Ge dangling bond back-bonded to two Ge and one O near the GeO2/Ge(001) interface, 0.9 Å into the Ge from interface 1, total charge 0, reaction: Ge• + H2O → Ge-OH + H | HSE (remark: one path at one site in one model; the released atom ends up bonded, not free; an end point may not be fully relaxed; the path dips below its start; not checked against measurements) | energy of the initial state relative to the neutral dangling bond alone and H2O in the gas 0.25 eV
Si dangling bond backed by two C and one N near the nitrided SiO2/4H-SiC(11-20) interface, 0.6 Å into the 4H-SiC from interface 2, total charge 0, reaction: Si• + H2O → Si-OH + H | LC-ωPBE (remark: one path at one site in one model; the bonds that change differ from those named; an end point may not be fully relaxed; the path dips below its start; the reactants have a lower arrangement; not checked against measurements) | energy of the initial state relative to the neutral dangling bond alone and H2O in the gas 0.09 eV
Si dangling-bond defect backed by Ge, O and Si, one each, near the interface of HfO2/SiO2 on Si0.5Ge0.5(001) strained to Si, 0.7 Å into the Si0.5Ge0.5 from interface 1, the upper (001) face of Si0.5Ge0.5 against SiO2, total charge 0, reaction: Si• + H2O → Si-OH + H | r2SCAN+rVV10 (remark: one path at one site in one model; the released atom ends up bonded, not free; not checked against measurements) | energy of the initial state relative to the neutral dangling bond alone and H2O in the gas -1.85 eV | energy of the transition state relative to the neutral dangling bond alone and H2O in the gas 0.08 eV
As DB (AsGaIn back-bonded) near Al2O3/In0.5Ga0.5As(001) with As termination, 1.4 Å into the In0.5Ga0.5As from interface 2, the lower As-terminated (001) face of In0.5Ga0.5As against Al2O3, total charge 0, reaction: among the atoms of As• + H2O, a step that breaks O-H and forms As-H | HISS (remark: one path at one site in one model; the reactants have a lower arrangement; not checked against measurements) | energy of the initial state relative to the neutral dangling bond alone and H2O in the gas -0.81 eV
a Si dangling bond (backed by three N) near the interface of Si3N4 on the polar faces of Al0.25Ga0.75N, 1.0 Å into the amorphous Si3N4 from interface 2, the N face, (000-1), of Al0.25Ga0.75N against Si3N4, total charge 0, reaction: Si• + H2O → Si-OH + H | HSE (remark: one path at one site in one model; the released atom ends up bonded, not free; not checked against measurements) | energy of the initial state relative to the neutral dangling bond alone and H2O in the gas 0.01 eV | energy of the transition state relative to the neutral dangling bond alone and H2O in the gas 1.22 eV | energy of the final state relative to the neutral dangling bond alone and H2O in the gas 0.43 eV
a Si dangling bond (backed by two Si and one O) near the interface of Al2O3 on Si(001), 0.6 Å into the Si from interface 2, the lower (001) face of Si against Al2O3, total charge 0, reaction: Si• + H2O → Si-OH + H | r²SCAN (remark: one path at one site in one model; the released atom ends up bonded, not free; not checked against measurements) | energy of the initial state relative to the neutral dangling bond alone and H2O in the gas -1.10 eV
a Ge dangling bond (backed by two Si and one Ge) near the interface of SiO2 on relaxed Si0.5Ge0.5(001), 0.9 Å into the Si0.5Ge0.5 from interface 1, total charge 0, reaction: Ge• + H2O → Ge-OH + H | r2SCAN+rVV10 (remark: one path at one site in one model; the released atom ends up bonded, not free; not checked against measurements) | energy of the initial state relative to the neutral dangling bond alone and H2O in the gas -0.35 eV | energy of the transition state relative to the neutral dangling bond alone and H2O in the gas 0.58 eV
Ge-centred dangling bond with Si₂Ge back-bonds near the SiO2/Si0.25Ge0.75(001) interface with Si0.25Ge0.75 at its own relaxed lattice constant, 1.4 Å into the Si0.25Ge0.75 from interface 1, total charge 0, reaction: Ge• + H2O → Ge-OH + H | LC-ωPBE (remark: one path at one site in one model; the released atom ends up bonded, not free; not checked against measurements) | energy of the initial state relative to the neutral dangling bond alone and H2O in the gas 0.11 eV | energy of the transition state relative to the neutral dangling bond alone and H2O in the gas 1.77 eV | energy of the final state relative to the neutral dangling bond alone and H2O in the gas 0.63 eV